{"formula": "CH₃-passivated Si(111) surface with every top Si atom bonded to one CH₃", "case": "one impact of a neutral 25 eV Ar atom, θ = 0°, aim point 0.1 Å from the topmost Si atom, impact parameters 0.96 Å to H at 2.3 Å above the top and 0.99 Å to H at 2.3 Å above the top, T = 0 K, at peak force on the projectile", "xc": "r2SCAN molecular dynamics", "remark": "one trajectory, not a mean", "force acting on the projectile [eV/Å]": 19.6, "projectile distance to the closest carbon atom [Å]": 1.73, "projectile depth below the topmost host atom (negative if above) [Å]": -3.40, "projectile kinetic energy [eV]": 13.17}